Computed values

Calculations on In5AlP4Sb2 in P3m1 with GGA-PBEsol yield a lowest optical phonon at the zone centre (negative if imaginary) of 24.58 cm⁻¹.

With rev-vdW-DF2, we obtain for Ti2Pt3S6Se4 in P3m1 a volume of 20 Å³ per atom.

Calculations on LaZnAl$_2$Ga in I4mm, tetragonal (at the lattice parameters of LaZnAl$_2$Si) with r²SCAN yield a calculated band gap of 0.0 eV.

With GGA-PBEsol, we obtain for Zr$_6$FeHg$_5$ in Immm, orthorhombic a density of states within about 0.4 eV of the Fermi level of 0.806 states/eV per atom.

Calculations on Sc3Pt2Ga in Immm with GGA-PBEsol yield a density of states within about 0.2 eV of the Fermi level of 0.545 states/eV per atom.

Calculations on YCuS$_2$ in C2/m, monoclinic with HSE yield a formation energy of -1.6 eV per atom.

With LAK, we obtain for BaIrRhO6 in P312 (at 8 GPa) a calculated band gap of 0.0 eV.

With PET-OMat-S (machine-learned potential), we obtain for YAl5As5Se in P1 a lowest optical phonon at the zone centre (negative if imaginary) of 58.67 cm⁻¹.